tungstic oxide (P6$_{3}$/mcm), N$_\text{O}$ (next to 1 W), 1 in 18 / DFT (r2SCAN) / lattice constant a 7.497 Å / lattice constant c 7.507 Å / mean distance from the doped site to its nearest neighbour 1.863 Å / change in volume per atom 1.489 %
MgLaPt4Al2 (R-3m) / r2SCAN+rVV10 / formation energy -1.06 eV/atom